Calculated properties

- MgBeSi2P4 (C2, #5): r2SCAN+rVV10 density 2.38 g/cm^3, ΔE vs. competing phases 32 meV/atom, atomisation energy per atom 4.14 eV atom⁻¹
- B20 PdAl: derived from r2SCAN, and from the RPA on the lowest face (on RPBE's orbitals, with r2SCAN's relaxation) shear modulus times atomic spacing, normalized by the random-phase approximation (RPA) surface energy 10.3
- RbGdHgSe3 (rubidium gadolinium mercury selenide) (Cmcm, #63): r2SCAN shear modulus μ 15 GPa, elastic modulus 36 GPa
- Zn5Al2S8 (I-4m2): r2SCAN incompressibility 66 GPa
- W3O8 (tungsten oxide) (Pbam, #55): r2SCAN+U formation enthalpy -2.14 eV atom⁻¹ [measured: W3O8 (phase not stated): formation enthalpy = -2232.2 kJ/mol (298 K)]
- ZrNb2N (P4/nmm): HSE06 calculated band gap 0.00 eV
- BaLa2MgO5 (barium lanthanum magnesium oxide) (I4/mcm, #140): r2SCAN incompressibility 114 GPa
- Ba2Bi2O5 (barium bismuth oxide) (P21/c, #14): r2SCAN net magnetization 0.00 μB/atom